Simulation summary

Au2SbAsS4 (P1), -2% biaxial strain in the (010) plane by PBEsol+D3(BJ) → calculated band gap 0.94 eV
VGeO4 (I-4, #82), -3% uniaxial deformation along [001] by HISS → calculated band gap 3.97 eV
V3NbN4 (Pmm2, #25) by PBEsol+DMFT → calculated band gap 0.00 eV
Sr2CaGaN3 (P4/mmm), +5.4% shear strain between [110] and [001] by r2SCAN0 → calculated band gap 1.26 eV
Sr3PbO4 (Amm2, #38), (100) plane strained biaxially by +1.5% by hybrid DFT (HSE06) → calculated band gap 2.80 eV
ScZnAlO4 (R3m, #160), uniaxial strain ∥ [0001]: +2.4%, transverse dimensions constant by DFT (r2SCAN) → calculated band gap 3.63 eV
Cd2Hg2ZnSe5 (R3m, #160) by revTPSS → calculated band gap 0.00 eV
MoAs2 (molybdenum diarsenide) (Pa-3, #205) by MS0 → calculated band gap 0.00 eV [expt.: MoAs2 (C2/m): band gap 0 eV (a metal, no gap)]
CaS3 (calcium trisulfide) (Aea2, #41), (001) plane strained biaxially by -0.75% by PBE0 → calculated band gap 2.60 eV
Ge2Sn4Se5Te (P3m1), -1.5% biaxial strain in the (11-20) plane by hybrid DFT (HSE06) → calculated band gap 0.32 eV
Li3TaS4 (P-43m, #215) by hybrid DFT (HSE06) → calculated band gap 3.95 eV
HfSi2GeO8 (Cmmm, #65) by hybrid DFT (HSE06) → calculated band gap 5.11 eV
Al2PSb (R3m, #160), (10-10) plane strained biaxially by -4.5% by DFT (PBEsol) → calculated band gap 0.00 eV
Ga3Al2N4P (R3m), +1% biaxial strain in the (10-10) plane, other dimensions held by hybrid DFT (HSE06) → calculated band gap 0.00 eV
AgInZrTe3 (P2_1/m, #11) by DFT (LDA) (remark: doubtful: the gap is so narrow that the bands may be crossed or inverted) → calculated band gap 0.10 eV
NaCdI3 (C2/m, #12) by HSE06+D3(BJ) → calculated band gap 3.23 eV